First-principles data

ZnIr2Ca2Ge3 in #8 was studied in r²SCAN, where its bare Drude plasma energy equals 4.13 eV, its minimum principal-axis bare plasma energy ħω_p,min equals 3.10 eV, its lowest volume plasmon energy Ep equals 16.28 eV, its plasmonic quality factor −ε1/ε2 at 633 nm equals 0.32, its solar absorptance αs (opaque) equals 44 % and its daylight transmittance of a 10 nm film equals 37 %.
Within r2SCAN+U, CoV3P4O16 in #1 is found to have an enthalpy of formation of -2.40 eV/atom.
Within r2SCAN+rVV10, MoCrS4 in #187 is found to have a largest on-site spin moment (sphere-integrated) of 1.65 μ_B.
CaS2O6 in #146 was studied in r2SCAN+rVV10, where its B0 equals 13 GPa.
Within r2SCAN+rVV10, cubic K2TeBr6 in Fm-3m is found to have a centre of gravity of the occupied Br 4p states with respect to the top of the valence band of -1.85 eV.
Within r2SCAN+U, FeMn2Li3O6 in #12 is found to have a conduction-band effective mass of 3.20 m_e.
Within r²SCAN, Sc3PtZn in Cmcm is found to have a 3d-projected local density of states at the Fermi level per eV per scandium atom of 0.68, a 5d-projected local density of states at the Fermi level per eV per platinum atom of 0.18 and a 3d-projected local density of states at the Fermi level per eV per zinc atom of 0.013.
AlRbFr2Cl6 in #225 was studied in r2SCAN+rVV10, where its nearest-neighbour Al–Cl distance equals 2.33 angstrom, its nearest-neighbour Rb–Cl distance equals 3.06 angstrom and its nearest-neighbour Fr–Cl distance equals 3.83 angstrom.
Within r²SCAN, Nb3O2Cl5 in Pnnm is found to have an average net Bader charge per Nb atom of 1.83 e, an average net Bader charge per O atom of -1.20 e and an average net Bader charge per Cl atom of -0.62 e.
Within r²SCAN, Cu3SnSeS3 in Cm is found to have an elastic constant C46 of 0.1 GPa.
TcNbS4 in #6 was studied in r2SCAN+rVV10, where its enthalpy of formation equals -1.05 eV/atom.
Within r²SCAN, IrSrLiH6 in #216 is found to have a hull distance of 0.0 meV per atom, a cohesive energy per atom of 3.35 eV/atom, a crystal density of 4.97 g/cm3 and an E_form (SOC) of -0.628 eV/atom.